Calculated properties

| Formula | Space group | Case | Functional | Remark | Result |
|---|---|---|---|---|---|
| Pd2Si | P-62m | vacancy-assisted Be migration, substituting for Pd, as a complex with a vacant Pd site | PBEsol on r2SCAN geometries | not checked against measurements; the whole cell distorts, so it may depend on the cell's size; activation energies built on it missed their lab check | migration energy in the (001) plane 1.01 eV; upper bound on the 3D migration barrier 1.16 eV; maximum saddle-point energy of the dopant-moving jumps, with the lowest dopant–vacancy pair as zero 0.54 eV |
| amorphous In-Ga-Zn oxide (In:Ga:Zn = 2:1:3) | - | O atom (bonded to 4 Zn; 3.86 Å from the defect) at an O vacancy holding one H (charge +1; as H on metal; the missing O was bonded to 1 In, 1 Ga and 2 Zn; nearest metals Zn at 1.8 Å, Zn at 1.9 Å, In at 2.2 Å, Ga at 2.3 Å and Zn at 3.4 Å) | HSE06 on r2SCAN geometries | such values missed their lab check; a learned potential made the glass | ¹⁷O NMR quadrupolar coupling parameter C_Q 4.27 MHz |
| monoclinic ZrO2 | - | (Nb(Zr) + H(i)) complex, charge +1, C1 symmetry, atom: the defect's H, with 1 O and 1 Nb as neighbours | r²SCAN | - | valence angle ∠(O–H–Nb) 66 °; H···O distance to the nearest acceptor that the O–H bond points toward 1.95 Å; oxygen–oxygen distance from the donor to the closest acceptor that its O–H bond points towards 2.59 Å; θ(O-H...O) to the closest acceptor in front of the O-H bond 121 ° |
| w-AlN | - | (Y(Al) + V(Al)) complex, charge 0, spin 3/2, about Cs symmetry, nucleus: N with 2 Al at 1.82 Å and 1 Y at 2.16 Å, 3.29 Å from the atom with the most spin | HSE | - | spin-up minus spin-down p occupation in the atom's PAW sphere 0.486 electrons |
| hydroxylated α-Al2O3(0001), with 15.3 bridging OH per nm² | - | band of the rock of CH3 bonded to N (mixed with the bend of OH bonded to two Al; antisymmetric N-C stretch of CH3 bonded to N; the 2nd highest in wavenumber of 3 such; 2 modes per cell) at the reacting site after the step O-H* + SiMe2(NMe2)2 → O-SiMe2(NMe2)* + HNMe2, 1.4 nm² cell | r2SCAN+rVV10 | such values missed their lab check in r2SCAN+rVV10; the product may have lower forms | ω_harm (lowest mode of the band) 1156 1/cm; ν̃_harm of the band's highest-wavenumber component 1180 1/cm |
| GaAs (F-43m) with Hg on 6.25% of the Ga sites (1.4×10²¹ cm⁻³) | - | periodic array of neutral dopants, at the undoped r2SCAN lattice, no spin-orbit coupling | HSE06 on r2SCAN geometries | not checked against measurements | doped-to-undoped band velocity ratio at the Fermi surface, corrected for supercell band folding 0.98; Fermi-surface spectral weight of the unfolded band 71 %; fraction of the band's weight on mercury at the Fermi surface 7.4 %; host band weight on the substitution site before doping (at the Fermi surface) 1.8 % |
| interstitial hydrogen in amorphous indium hafnium zinc oxide (In:Hf:Zn = 3:1:2) | - | model 3 (145 atoms/cell), Fermi level at EC, reservoir ½H2 | HISS | a learned potential made the glass; not checked against measurements; includes a lasting rearrangement of the glass | lowest formation energy over all sites for a hydroxyl next to two trapped electrons at charge -1 -0.65 eV |
| Re_4 cluster on the clean GaAs(110) surface | - | lowest-energy isomer identified, without surface reaction | r2SCAN+rVV10 | this method missed its lab check; may include a change of the surface itself; an atom lies within the surface; rests on an intact structure that is metastable against reacting with the surface; the flat form isn't level | dissociation energy for loss of one atom as an isolated adatom 1.66 eV |
| α-Ge | - | (In(Ge) + N(Ge)) complex, ground-state configuration in each charge state | HSE | - | P_min (q = -1, EF at VBM), lowest principal value of the elastic dipole tensor Pij (P > 0 for expansion) -6.7 eV; intermediate principal double-force moment of the defect (elastic dipole, positive = expansive), charge -1, Fermi level at the top of the valence band -4.9 eV; elastic dipole tensor, max. principal value (q = -1, EF at VBM, > 0 for expansion) -4.9 eV |
| amorphous indium zinc oxide with an atomic In:Zn ratio of 1:1 | - | Zn atom (bonded to 4 O; 3.99 Å from the defect) at an O vacancy with one H 3.4 Å away (charge -1; as H on metal; the missing O was bonded to 3 In and 1 Zn; the metals nearest to the vacant site are Zn at 1.6 Å, In at 1.9 Å, In at 1.9 Å, In at 2.8 Å and In at 3.4 Å) | r²SCAN | such values missed their lab check; a learned potential made the glass; it may ionize in a larger cell; metals trap two of the electrons, and in HSE06 such forms are almost never as stable as charge +1; the sign means little, as η is near 1 | nuclear quadrupole coupling constant C_Q of ⁶⁷Zn 15.9 MHz; electric-field-gradient (EFG) asymmetry η 0.91 |
| ordered Ga0.875Al0.125As | F-43m | Sb(Al), ordered phase of the alloy | r2SCAN with HSE06 band edges | - | zero-phonon transition energy for electron capture by the q = +2 defect 0.75 eV; lattice reorganization energy λ (e⁻ capture, initial q = +2) 0.20 eV; average phonon energy for electron capture in charge state +2 21 meV; HR factor S, lower limit (e⁻ capture, charge state +2) 9.2; classical barrier for nonradiative electron capture in the +2 charge state 0.39 eV; free-to-bound emission linewidth at 300 K (electron capture in charge state +2) 0.24 eV |
| Zr atom inserted into amorphous TiN | - | geometry-optimized from the largest cavities, site average | r²SCAN | not checked against measurements; a learned potential made the glass; an estimate, as the glass settled further at some sites | solution energy with respect to elemental bulk Zr -1.07 eV |
| F-43m phase of AlSb with Si-for-Sb substitution at 6.25% of the Sb positions (doping level 1.1×10²¹ cm⁻³) | - | without spin-orbit coupling, r2SCAN+rVV10 cell size and shape kept as before doping, periodically spaced neutral dopants | HSE06 on r2SCAN geometries | this method missed its lab check | calculated shift in bandgap energy from the undoped to the doped crystal (host-like band edges) -0.069 eV |
| gaseous ReOF4 | - | name: tetrafluorooxorhenium | binary-encounter-Bethe (BEB) theory on G0W0 levels//ωB97X-D3(BJ) | not checked against measurements | σ_ion (total, electron impact, 100 eV) 10.1 Å²; σ_ion (total, electron impact, 200 eV) 9.34 Å²; σ_ion (total, electron impact, 500 eV) 6.19 Å²; σ_ion (total, electron impact, 1000 eV) 3.94 Å² |
| interstitial Si near the interface of SiO2 on Si(001) (model 3) | - | depth 2.3 Å in amorphous SiO2 measured from interface 1, bonds to 2 O and 2 Si in the +2 charge state and to 3 Si in the -2 state | TASK | one site in one model; one charge is only metastable; includes a wider rearrangement of the stack; the defect moves or rebonds away from this site; not converged with the cell's size; its depth differs with its charge; the same calculation in HSE06 missed its lab check | trap energy ET − EV for the +2/0 transition, referenced to the Si valence band -1.16 eV; trap energy ET − EV for the +1/0 transition, referenced to the Si valence band -2.14 eV; trap energy ET − EV for the 0/-1 transition, referenced to the Si valence band 2.83 eV; trap energy ET − EV for the 0/-2 transition, referenced to the Si valence band 2.45 eV |
| thermal Rh ALD on Rh(211) (Rh(hfac)(CO)2/purge/NH3/purge) | - | doses: 10 Pa for 2 s then 100 Pa for 10 s, with 5 s purges, hfac: hexafluoroacetylacetonate | a mean-field microkinetic model on r2SCAN+rVV10//rev-vdW-DF2 (worse than guessing on published processes) | this model missed its lab check; every site acts as a step edge in the model; the precursor already loosens a ligand as it lands; the model has no sink for the precursor's carbon, so any that stays limits growth; the slab's lower magnetic state isn't used | T_low of the atomic layer deposition window, scanned from 50 to 400 °C 375 °C |
| first transition state in the aqueous oxidation of the Si-H bond of SiH(SiH3)(OH)-H (a cluster model of silicon) by H2O2 | - | 3 further explicit waters, etchant at 1 mol/L, multistep oxidation; at this point: Si-O forms and H transfer | B3LYP-D4/C-PCM | - | distance between the central Si and the leaving H 1.490 Å; absolute value of the imaginary frequency 231 1/cm; d(Si–O) of the forming bond 1.976 Å; forming bond–leaving group bond angle 87 ° |
| C | Fd-3m | Sn on C's site at the 90° Shockley partial, Burgers vector 1/6⟨112⟩, line along ⟨110⟩, glide plane (111), core structure: glide set, with the double-period reconstruction, one defect per 10.1 Å of line | HSE06 on r2SCAN geometries | the same calculation in r2SCAN missed its lab check in Si; the core shifts or is rebuilt, so it depends on the defects' spacing | binding energy to the dislocation in charge state 0 (positive = attractive) 4.86 eV |
| splitting of surface-bound NbBr5 into adsorbed NbBr4 and one bromine adatom on the silicon-terminated (10-12) face of NbSi2 precovered with 7.8 chlorine atoms per square nanometer | - | periodic surface cell of 1.53 square nanometres | harmonic transition-state theory on r2SCAN+rVV10//rev-vdW-DF2 | the same calculation in rev-vdW-DF2 missed its lab check on clean surfaces' barriers; the layer has a lower arrangement that the search missed; the surface itself rearranges; the layer rearranges into a higher form than its reference, and a lower one may exist; any barrier to entering the layer is left out; may be too fast, as any rise to the separated fragments isn't counted | base-10 logarithm of the reaction probability per incident gas molecule at 300 °C, if not blocked by the layer -3.3 |
| interstitial H near the interface of HfO2 on In-terminated InAs(001) | - | 6.2 Å into the InAs from interface 1, the upper cation-terminated (001) face of InAs against HfO2, bonded to 1 As at charge +1, bonded to 1 In at charge -1 | TASK | one site in one model; shallow levels aren't counted | equilibrium defect charge state across the full band gap of InAs 1 e |
| cleavage of hydrogen from surface-bound CH3C(CH2)CH3, with CH3C(CH)CH3 and H both staying adsorbed, on Mo5Si3(110) terminated by silicon | - | - | harmonic transition-state theory on r2SCAN+rVV10//rev-vdW-DF2 | the same calculation in rev-vdW-DF2 missed its lab check on barriers | lg(k_fwd/s⁻¹) at 200 °C 5.8; lg(k_fwd/s⁻¹) at 300 °C 7.0; lg(k_fwd/s⁻¹) at 400 °C 7.9; base-10 logarithm of the per-site reverse rate constant in s⁻¹ at 300 °C and unit coverages 7.8; common logarithm of the reaction probability per molecule striking the surface from the gas at 300 °C 0.0 |
| cristobalite-like GeSe2 | I-42d | Pt on Ge's site | HSE | a lower state may be missing | free-to-bound emission linewidth at 300 K (electron capture in charge state 0) 0.28 eV |
| proton bound to O at the head-to-tail 90° domain wall on (101) in tetragonal PbTiO3 | - | net defect charge +1, site x = 0, y = 0.5, z = 0.5 in the nonpolar parent's cell, 89 Å² of domain boundary per defect | PBEsol on r2SCAN+rVV10 geometries | not checked against measurements; the periodic cell distorts the wall's potential step; uncorrected for its images' field, which can attract the wall | trapping energy of the defect at the domain wall, positive if attractive 0.076 eV; absolute value of the defect energy difference between the two domains 0.016 eV |
| H2 on anatase TiO2(101) after fluorination to 5.2 terminal and 5.2 bridging F per nm² | - | not dissociated, surface concentration 0.86E14 cm-2 | RPBE-D3//r2SCAN+rVV10 | not checked against measurements | adsorption energy (negative if bound) -0.08 eV |
| amorphous indium gallium oxide with an atomic In:Ga ratio of 1:5 | - | In atom (bonded to 5 O; 3.48 Å from the defect) at an O vacancy (charge +2; the missing O was bonded to 3 Ga; nearest metals Ga at 2.2 Å, Ga at 2.6 Å, Ga at 2.9 Å, Ga at 3.1 Å and Ga at 3.1 Å) | LAK on r2SCAN geometries | such values missed their lab check, which had only other elements; a learned potential made the glass | ¹¹⁵In quadrupolar coupling constant C_Q 105 MHz |
| (0001) face of beta-Si3N4 with surface densities of 6.0 nm⁻² F and 6.0 nm⁻² NH | - | Hf atom (bonded to 4 Br, and to F of the surface) of intact adsorbed HfBr4, coverage = 0.67/nm2 | r2SCAN+rVV10 | - | smallest bond length d(Hf–Br) 2.45 Å; largest bond length d(Hf–Br) 2.49 Å; Hf(adsorbate)-F(surface) bond distance 2.48 Å; z coordinate relative to the highest non-hydrogen atom of the slab without adsorbate 2.5 Å |
| a-HfO2 functionalized with OH at 6.7 groups/nm² | - | surface Hf atom (bonded to 6 O, and to N of the adsorbate; 3.0 Å below the adsorbate-free surface's top heavy atom) beside the adsorbed product of the step O-Hf(NMe2)3* + H2O → O-Hf(NMe2)2(OH)* + HNMe2 (earlier: Hf(NMe2)4 binds at O-H and loses NMe2 as HNMe2), coverage = 0.84/nm2 | PBEsol ΔSCF on r2SCAN+rVV10 geometries | its lab check passed, but had no case like this; one small patch, and a learned potential made the glass; the product may have lower forms; less sure for a transition metal in a compound | ΔEB(Hf 4f7/2) relative to the substrate line 0.42 eV |
| orthorhombic Sb2Se3 | Pnma | P(Se), 4c Wyckoff site, 3 Sb neighbors, mean distance 2.87 Å | r2SCAN+rVV10 with HSE06 band edges | this method missed its lab check | charge-state transition level (+/−) referenced to the VBM 0.58 eV; charge-state transition level (+/−) under the CBM 0.83 eV |
| Ni2Si | Pnma | Fe(Ni), most stable of the symmetry-inequivalent sites | PBEsol on r2SCAN geometries | not checked against measurements | solution energy of Fe relative to bulk Fe and bulk Ni 0.42 eV |
| monoclinic (P21/c) HfO2 with N on 3.12% of the anion sites and compensating vacancies on 1.56% of the O sites | - | clamped to the polar phase's (001) plane at -2% biaxial strain, in its own lowest orientation, Hf32O61N2 cell | GGA-PBEsol | not checked against measurements | average low-frequency dielectric constant at constant strain 17.3; clamped out-of-plane static dielectric constant with the long axis normal to the film and the 2-fold axis in-plane 15.3; tr(ε∞)/3 5.07; lowest principal low-frequency permittivity at constant strain, electronic plus ionic 14.9; intermediate principal static dielectric constant at constant strain 18.4; largest principal static dielectric constant at fixed strain 18.8 |
| SiH2I adsorbed on (111)-oriented, Ni/Si-terminated NiSi after predeposition of 7.8 Ni atoms per nm² | - | periodic surface cell of 1.16 square nanometres | rev-vdW-DF2 | a bond is so stretched that an adsorbate may be little more than its pieces | Bader charge on the adsorbate (net) 0.05 e; work function change upon adsorption, ΔΦ 0.08 eV; largest harmonic frequency of the adsorbed species 2119 1/cm |
| clean GaN(10-10) slab | - | O atom (bonded to C, and to Ga of the surface; one of 2 alike) of intact adsorbed CO2, coverage = 1.01/nm2 | r2SCAN ΔSCF on r2SCAN+rVV10 geometries | not checked against measurements | O 1s core-electron binding energy shift (ΔCEBE) relative to O bound to C in an isolated CO2 molecule -4.91 eV; initial-state contribution to the oxygen 1s chemical shift from oxygen bonded to carbon in CO2 vapour -1.65 eV; final-state contribution to the O 1s core-level shift relative to O bonded to C in gas-phase CO2 -3.26 eV |